According to HSE06+rVV10 on r²SCAN+rVV10 geometries, a single Sn atom adsorbed on a free-standing 1H-MoS2 monolayer containing one substitutional Nb at one Mo site (remark: not checked against measurements) has a ΔE‡ for passage through the sheet, relative to the landing site of 6.26 eV.

According to RPBE on r²SCAN+rVV10 geometries, single Cr atom on freestanding pristine monolayer 1T-TiS2 (remark: not checked against measurements; assumes that the spin changes freely) has a ΔE‡ for passage through the sheet, relative to the landing site of 1.84 eV.

According to rev-vdW-DF2 on r²SCAN+rVV10 geometries, single Na atom on freestanding 1T-PtS2 monolayer with one S vacancy in the top S layer (remark: not checked against measurements) has an E_a for penetration of the sheet from above, from the landing site of 3.23 eV and an energy barrier for penetration through the sheet from below, measured from the landing site of 3.10 eV.

At the rev-vdW-DF2 on r²SCAN+rVV10 geometries level, one selenium atom on defect-free free-standing hexagonal bilayer SiO2 (remark: r2SCAN+rVV10 missed the one such barrier measured; the atom probably desorbs more easily than it passes; partly strain, at r2SCAN+rVV10's lattice constant) shows an activation barrier for migration from the landing site through the 2D layer of 0.95 eV.

According to rev-vdW-DF2 on r²SCAN+rVV10 geometries, freestanding single-vacancy graphene (one C removed) with one H atom on it (remark: r2SCAN+rVV10 missed the one such barrier measured; only between two bound sites, not for getting free; leaving the opening costs more; partly strain, at r2SCAN+rVV10's lattice constant) has an activation barrier for migration from the landing site through the 2D layer of 0.62 eV.

According to r²SCAN+rVV10, one Sn atom on a substrate-free InSe single layer with an isolated Se vacancy in the uppermost Se plane (remark: not checked against measurements; a trap on the path costs more to leave; assumes that the spin changes freely) has an E_a for penetration of the sheet from above, from the landing site of 2.38 eV and an energy barrier for penetration through the sheet from below, measured from the landing site of 1.82 eV.

At the RPBE on r²SCAN+rVV10 geometries level, single-atom Cd on a free-standing graphene monolayer with a C divacancy (remark: not checked against measurements; a trap on the path costs more to leave) shows a ΔE‡ for passage through the sheet, relative to the landing site of 1.71 eV.

At the RPBE on r²SCAN+rVV10 geometries level, lone potassium atom on a free-standing one-layer 1H-WS2 membrane with a top-side S vacancy dimer (remark: not checked against measurements) shows an E_a for penetration of the sheet from above, from the landing site of 10.26 eV and an energy barrier for penetration through the sheet from below, measured from the landing site of 10.38 eV.

At the r²SCAN+rVV10 level, Mn adatom on free-standing graphene with a divacancy having 4 edge C atoms substituted by O (remark: not checked against measurements; assumes that the spin changes freely) shows a ΔE‡ for passage through the sheet, relative to the landing site of 1.09 eV.

At the HSE06+rVV10 on r²SCAN+rVV10 geometries level, a single Ir adatom on suspended single-layer 1H-MoS2 in which one vertical S pair is replaced by O (remark: not checked against measurements) shows a ΔE‡ for passage through the sheet, relative to the landing site of 2.55 eV.

At the RPBE on r²SCAN+rVV10 geometries level, one Li atom on a free-standing 1H-MoSe2 sheet missing one complete MoSe_6 trigonal prism (remark: not checked against measurements; the top is a crossing of two electronic states; the empty opening is metastable; assumes that the spin changes freely; leaving the opening costs more) shows a ΔE‡ for passage through the sheet, relative to the landing site of 0.05 eV and an activation energy for penetration of the sheet from its lowest-energy site of 0.00 eV.

According to HSE06+rVV10 on r²SCAN+rVV10 geometries, one Ti atom on free-standing pristine monolayer GaS (remark: not checked against measurements; a trap on the path costs more to leave; the highest hop lies on one face, not in the crossing) has a ΔE‡ for passage through the sheet, relative to the landing site of 0.02 eV.